Task: estimate the HSE06 result for cubic SrGeO$_3$ (space group Pm-3m).
Answer: BTE-calculated a-axis lattice thermal conductivity κ$_L$ at T = 300 K at the HSE06 level 8.69 W/m-K, b-axis lattice thermal conductivity at 300 K (HSE06, phonon BTE) 8.69 W/m-K, κ$_L$ along c at 300 K (HSE06, phonon BTE) 8.69 W/m-K, phonon mean-free-path at a normalised accumulated thermal conductivity of 0.5 at 300 K (Peierls–Boltzmann equation, HSE06) 5.1 nm, mean phonon thermal conductivity κ$_{ph}$ at 300 K for isotopically pure material (Boltzmann transport, HSE06) 8.76 W/m-K and proportion of heat-carrying phonon scattering due to 4-phonon interactions at 300 K (Peierls-Boltzmann equation, HSE06 hybrid functional) 11.9 %